Computed values

We ran r2SCAN+rVV10 on tetrakis(dimethylamido)hafnium adsorbed on amorphous Si2N2O surface model with NH2, OH and NH groups at respective areal densities of 1.7, 3.4 and 3.4 nm⁻² (1.18 nm² surface unit cell) (remark: crowded by its periodic images; one patch of a glass that a learned potential made; the adsorbed molecule has a nearly broken bond; the slab has a lower form) and found that its change in the surface-normal dipole moment per cell on adsorption, positive if its positive end is on the vacuum side is 0.22 e Å, its zero-point energy correction to the adsorption energy is 0.22 eV and its adsorption entropy ΔS_ads at 250 °C and 1 bar, harmonic approximation is -316 J/(mol K).
We ran B2GP-PLYP-D3(BJ)//ωB97X-D3(BJ) on gaseous TiF4(NCMe) (name: (acetonitrile)tetrafluorotitanium) (remark: not checked against measurements) and found that its vertical ionisation energy (VIE) is 13.61 eV, its IE_ad (rearranged cation structure) is 11.11 eV, its vertical EA is -0.04 eV, its adiabatic electron affinity EA_ad (anion fragments into a weakly bound complex) is 1.59 eV and its VDE (anion optimizes to a loose complex of fragments) is 3.08 eV.